Computed values

Pca2_1 Hf$_{0.5}$Zr$_{0.5}$O$_{2}$(111) ferroelectric capacitor with Pt(111) electrodes under short-circuit boundary conditions, 6 cation planes thick, ordered alloy, fcc Pt strained to fit the film, abrupt single-domain model, polarization counted from cubic fluorite, with Si in place of all the outermost cations at its top interface / PBEsol on r²SCAN+rVV10 geometries (remark: not checked against measurements; an electrode reconstructed; rough, as the potential in the film isn't linear; such voltages were far off in lab checks, mostly with the wrong sign) / built-in voltage V$_{bi}$ (top minus bottom electron barrier, D = 0): 0.53 V
short-circuited Rh(001)/PbTiO$_{3}$(001)/Rh(001) capacitor with a tetragonal P4mm film, thickness 16 cation planes, TiO$_{2}$ at the lower interface and PbO at the upper, fcc Rh at the film's in-plane lattice constant, abrupt interfaces, one domain / r²SCAN+rVV10 (remark: not checked against measurements; carriers spilled into the film in r2SCAN+rVV10, so barriers and fields reflect a pinned band edge, not the interface; such voltages were far off in lab checks, mostly with the wrong sign) / built-in voltage V$_{bi}$ (top minus bottom electron barrier, D = 0): 0.78 V
short-circuited CoSi$_{2}$(001)/Hf$_{0.5}$Zr$_{0.5}$O$_{2}$(001)/CoSi$_{2}$(001) capacitor with a ferroelectric Pca2_1 film and Si-terminated electrodes, 8 cation planes thick, ordered alloy, fluorite-type CoSi2 strained to fit the film, abrupt single-domain model, polarization counted from cubic fluorite, with 1/2 O removed and 1/2 N added for each outermost cation at its top interface / TASK on r²SCAN+rVV10 geometries (remark: not checked against measurements; the electrode is strained by up to 5.1%; such voltages were far off in lab checks, mostly with the wrong sign) / built-in voltage V$_{bi}$ (top minus bottom electron barrier, D = 0): 0.24 V
shorted FeCAP made of (001)-oriented Pca21 HfO$_{2}$ and W(110) electrodes, 8 cation planes thick, bcc W strained to fit the film, abrupt single-domain model, polarization counted from cubic fluorite, with 1 O added for each outermost cation at its top interface / RPBE on r²SCAN+rVV10 geometries (remark: not checked against measurements; such voltages were far off in lab checks, mostly with the wrong sign) / built-in voltage V$_{bi}$ (top minus bottom electron barrier, D = 0): -0.09 V
short-circuited RuO$_{2}$(100)/Pca2_1-Hf$_{0.5}$Zr$_{0.5}$O$_{2}$(001)/RuO$_{2}$(100) heterostructure with each electrode terminated by its O plane, 8 cation planes thick, ordered alloy, rutile RuO2 strained to fit the film, abrupt single-domain model, polarization counted from cubic fluorite, with 1 O added for each outermost cation at its top interface / LDA on r²SCAN+rVV10 geometries (remark: not checked against measurements; carriers spilled into the film in r2SCAN+rVV10, so barriers and fields reflect a pinned band edge, not the interface; sensitive to spin; such voltages were far off in lab checks, mostly with the wrong sign) / built-in voltage V$_{bi}$ (top minus bottom electron barrier, D = 0): 1.61 V